Computed values

formula, case, method, remark, (0/-1) charge transition level above the a-InGa₃Zn₂O₈ VBM [eV]
W on Ga's site near the interface of amorphous HfO2 on amorphous InGa3Zn2O8, "0.9 Å into the amorphous InGa3Zn2O8 from interface 2, at a site bonded to 4 O", TASK, one site in one model; one charge is only metastable; the glass itself may hold the carrier; a charge may be bound only by the small cell, 3.53